Compound, Space group, Theory, Result
tetragonal LaRuSi3, I4mm, r2SCAN, mean Bader charge (La) 1.52 e; mean Bader charge (Ru) -1.36 e; mean Bader charge (Si) -0.05 e
monoclinic Mg3Hf2TiN6, C2/m, r2SCAN shifted to the HSE06 gap, calculated onset above band gap 0.96 eV; onset of direct absorption at 10 per μm 3.17 eV; direct absorption at 589 nm 0.32 per μm; efficiency of an ideal solar cell 0.5 μm thick by direct absorption 10.1 %
monoclinic Rb2ThI4Br2, C2/m, r2SCAN+rVV10, formation energy -1.72 eV/atom
hexagonal HfTi4Sn, P6/mmm, r2SCAN, nearest neighbours (Ti–Ti) 2.73 Å; nearest neighbours (Hf–Sn) 2.89 Å